First-principles data

| Formula | Case | Theory | Remark | Transition level above valence band of Si0.75Ge0.25 (0/-1) [eV] | Transition level above valence band of Si0.75Ge0.25 (-1/-2) [eV] |
|---|---|---|---|---|---|
| a Si vacancy near the interface of SiO2 on Si0.75Ge0.25(110) strained to Si | 8.5 Å into the Si0.75Ge0.25 from interface 2, at a site bonded to 1 Ge + 3 Si | TASK | one site in one model; a nearby site is lower; a lower state of another sort isn't counted; the same calculation in HSE06 missed its lab check | 0.41 | 0.76 |